Compound	Symmetry	Case	Functional	Specific surface energy [J/m²]
orthorhombic ordered Sr₀.₅Ca₀.₅O	Pnma, no. 62	(1 0 2)-oriented surface	r²SCAN	0.92
half-Heusler IrZrAs	-	(1 0 0)-oriented surface	r²SCAN	1.96